DFT results

## tetragonal Ta2W2Ru intermetallic (space group I4/mmm, #139)
LDA results
remark: doubtful: it includes the strain energy of another functional's geometry
heat of formation: -0.19 eV atom⁻¹

## tetragonal NbV2Al intermetallic (space group I4/mmm, #139)
r2SCAN+rVV10 results
heat of formation: -0.13 eV atom⁻¹

## orthorhombic HfTiCoNi intermetallic (space group Amm2, #38)
r2SCAN results
heat of formation: -0.33 eV atom⁻¹

## monoclinic Pb3Hg2Se3Te2 (space group Cm, #8)
PBEsol results
heat of formation: -0.28 eV atom⁻¹

## TiNi5Sb (space group P4/mmm)
LDA results
heat of formation: -0.31 eV atom⁻¹

## rhombohedral HfTeHBr (space group R3m, #160)
rVV10 results
heat of formation: -0.96 eV atom⁻¹

## CdI2-type NiO2
RPA@r2SCAN results
heat of formation: -0.70 eV atom⁻¹

## monoclinic LaHf2Cu3In6 intermetallic (space group C2/m, #12)
r2SCAN results
heat of formation: -0.16 eV atom⁻¹

## orthorhombic Mn3Co5RuBi3 intermetallic (space group Imm2, #44)
HSE06 results
heat of formation: 0.04 eV atom⁻¹

## hexagonal LaIrZn intermetallic (space group P-6m2, #187)
TM results
heat of formation: -0.42 eV atom⁻¹

## orthorhombic titanium indium nitride (Ti3InN) (space group Pmmm, #47)
PBEsol results
heat of formation: -1.00 eV atom⁻¹

## monoclinic niobium tin platinum telluride (NbSn2PtTe8) (space group P2/m, #10)
LDA+SOC results
remark: doubtful: it includes the strain energy of another functional's geometry
heat of formation: -0.19 eV atom⁻¹

## trigonal MnHgSeTe (space group P3m1, #156)
LDA results
remark: not the ground state; doubtful: it includes the strain energy of another functional's geometry
heat of formation: 0.08 eV atom⁻¹

## monoclinic KNO2 (space group Cm, #8)
PBEsol results
heat of formation: -1.02 eV atom⁻¹
observed: formation enthalpy -370.2 kJ/mol, or -0.9592 eV/atom (monoclinic, 298 K)

## rhombohedral yttrium platinum telluride (Y2PtTe) (space group R-3m, #166)
SevenNet-0 (machine-learned potential) results
heat of formation: -1.33 eV atom⁻¹

## tetragonal ZrTi5Zn2In4 intermetallic (space group I4mm, #107)
PBEsol results
heat of formation: -0.23 eV atom⁻¹

## orthorhombic magnesium mercury sulfide (Mg3HgS4) (space group Cmmm, #65)
HSE06 results
heat of formation: -1.16 eV atom⁻¹

## trigonal titanium tin tantalum selenide (TiSnTaSe6) (space group P3m1, #156)
PET-OMat-S (machine-learned potential) results
remark: doubtful: it includes the strain energy of another functional's geometry
heat of formation: -0.70 eV atom⁻¹

## NbRuCu4 (space group F-43m)
r2SCAN results
heat of formation: -0.03 eV atom⁻¹

## LaYInCd (space group F-43m)
PBEsol results
heat of formation: -0.45 eV atom⁻¹

## monoclinic lithium sodium zinc sulfide (LiNaZnS2) (space group C2/c, #15)
PBEsol results
heat of formation: -1.02 eV atom⁻¹

## rhombohedral CdBe4S4Se (space group R3m, #160)
PET-MAD-S 1.6 (machine-learned potential) results
heat of formation: -1.01 eV atom⁻¹

## cubic hafnium vanadium carbide (HfV3C4) (space group Pm-3m, #221)
PBEsol results
heat of formation: -0.50 eV atom⁻¹

## orthorhombic In4GaSb3Te3 (space group Pmm2, #25)
PET-OMat-S (machine-learned potential) results
heat of formation: -0.21 eV atom⁻¹

## RuPt4 (space group I4/m)
mBEEF results
heat of formation: -0.02 eV atom⁻¹

## trigonal rubidium silver platinum fluoride (RbAgPtF6) (space group P312, #149)
PBEsol results
heat of formation: -1.68 eV atom⁻¹

## orthorhombic strontium aluminum sulfide (SrAl2S4) (space group Cccm, #66)
AM05 results
remark: doubtful: it includes the strain energy of another functional's geometry
heat of formation: -1.39 eV atom⁻¹

## SrMgAu2Sn2 (space group P-3m1)
optPBE-vdW results
heat of formation: -0.54 eV atom⁻¹

## tetragonal Y3Hg2Ga intermetallic (space group P4/mmm, #123)
HSE06 results
heat of formation: -0.63 eV atom⁻¹

## cubic magnesium lutetium carbide (MgLu3C) (space group Pm-3m, #221)
HSE06 results
remark: doubtful: it includes the strain energy of another functional's geometry
heat of formation: -0.30 eV atom⁻¹

## rhombohedral Sb2Se2Te (space group R3m, #160)
rVV10 results
heat of formation: -0.22 eV atom⁻¹

## hexagonal strontium nickel phosphide (SrNiP) (space group P-6m2, #187)
MACE-MPA-0 (machine-learned potential) results
heat of formation: -0.86 eV atom⁻¹